First-principles data

Formula	Symmetry	Case	Functional	Eb (In_Hf⁻¹ + V_O⁺² → (In_Hf–V_O)⁺¹, energy released on pairing) [eV]	Eb (In_Hf⁻¹ + V_O⁰ → (In_Hf–V_O)⁻¹, energy released on pairing) [eV]	Eb (In_Hf⁻¹ + V_O⁻¹ → (In_Hf–V_O)⁻², energy released on pairing) [eV]	Eb (In_Hf⁻¹ + V_O⁻² → (In_Hf–V_O)⁻³, energy released on pairing) [eV]
monoclinic HfO2	No. 14	In_Hf–V_O complex	r²SCAN	1.01	1.66	1.50	1.39